First-principles data

formula	case	theory	V per cation [Å3]	average biaxial film stress σ$_{f}$ (compressive negative) [GPa]
tin-doped Hf$_{0.5}$Zr$_{0.5}$O$_{2}$ in the polar Pca2_1 phase, Sn on 6.25% of cation sites	coherent with the (111) plane of the polar phase at -2% biaxial strain, in its own most stable orientation, one SQS supercell (Hf$_{15}$Zr$_{15}$Sn$_{2}$O$_{64}$)	r2SCAN+rVV10	32.71	-8.5